Simulation summary

r²SCAN with HSE06 band edges run on Pd2As/AlN(000-1) metal-semiconductor junction (remark: this method failed its lab check) finished: electron injection barrier = 3.45 eV, hole injection barrier = 2.16 eV
r²SCAN+rVV10 with HSE06 band edges run on Ru(0001) on top of AlF3(10−10) finished: electron injection barrier = 2.68 eV